Simulation summary

When tetragonal Er2MnB2 [P42/mnm, no. 136] is calculated with DFT-PBE, the ΔEf is -0.12 eV atom⁻¹.
When HfZrO4 [P4/nbm] is calculated with DFT-r2SCAN, the ΔEf is -3.81 eV atom⁻¹.